Computed values

interstitial H near the interface between nitrided SiO₂ and the polar faces of 4H-SiC, 2.1 Å into the 4H-SiC from interface 2, the C face, (000-1), of 4H-SiC against nitrided SiO2, bonded to 1 C at charge +1, bonded to 1 C at charge -1; HISS (remark: one site in one model; shallow levels aren't counted); thermodynamically stable charge state with EF at the 4H-SiC valence band maximum: 1 e; stable charge state at the CBM of 4H-SiC: -1 e